{"compound": "Zr_Hf at the (1̄11) twin boundary in monoclinic HfO₂", "system": "charge state 0, one solute atom per 1.32 nm²", "method": "DFT-r2SCAN", "remark": "not checked against measurements", "min E_seg vs. substitutional solute in bulk HfO₂ (E_seg < 0: segregation favored) [eV]": -0.11}